Calculated properties

Crystal & Symmetry & Theory & Result \\
\hline
tetragonal Ti$_{4}$MnCo$_{3}$ & #123 & DFT (r2SCAN) & unscreened Drude ħω_p 3.78 eV; lowest unscreened intraband plasma energy over electric-field directions 3.46 eV; lowest volume plasmon energy E$_{p}$ 15.91 eV; opaque-surface solar absorptance α$_{sol}$ 46 %; VLT (10 nm film) 16 %; hyperbolic bandwidth 0.00 eV \\
monoclinic W$_{5}$Mo$_{7}$ & #12 & DFT (r2SCAN) & modulus of elasticity in shear 140 GPa; Young's modulus 363 GPa; Poisson's ratio 0.29; theoretical density 14 g/cc; bulk modulus (K) 292 GPa; A$_{U}$ 0.12 \\
monoclinic Ac$_{5}$U$_{2}$S$_{12}$ & #12 & r2SCAN+rVV10 & Fermi-level DOS including spin-orbit effects 0.10 per eV per atom \\
orthorhombic RbYbGaTe$_{3}$ & #63 & r2SCAN+rVV10 & mean Bader charge on rubidium atoms 0.80 e; mean Bader charge on ytterbium atoms 1.52 e; mean Bader charge on gallium atoms 0.58 e; mean Bader charge on tellurium atoms -0.97 e \\
tetragonal Fe$_{4}$Ir$_{15}$Pd & #123 & DFT (r2SCAN) & magnitude of the Fe spin magnetic moment with spin-orbit coupling 3.19 μ_B \\
triclinic C$_{8}$H$_{9}$N$_{3}$O$_{2}$ & #2 & r2SCAN+rVV10 & effective mass of holes at 21° to the b-axis 6.1 m₀; effective hole mass 9° away from the [1$\bar{1}$1] direction 11 m₀; effective mass of holes at 24° to the bc-plane normal 21 m₀ \\
Ca2Pd4Zn3 & Cmce & DFT (r2SCAN) & mean Bader charge on calcium atoms 1.38 e; mean Bader charge on palladium atoms -0.80 e; mean Bader charge on zinc atoms 0.15 e \\
AlVO4 & I-4 & hybrid DFT (HSE06) & calculated minimum vertical gap between the valence and conduction bands 5.18 eV; calculated band gap with SOC 5.02 eV \\